Simulation summary

Formula, Theory, Remark, Step-down rate per path via exchange with a step-edge atom at 25 °C [s⁻¹]
isolated Co atom adsorbed at the B-type ledge of Cu(111) (triangular microfacet geometry), transition-state theory on PBEsol with r2SCAN+rVV10's prefactor, "the same calculation in r2SCAN+rVV10 missed its lab check on barriers; the prefactor is assumed, and may be tenfold off", 5.4e+10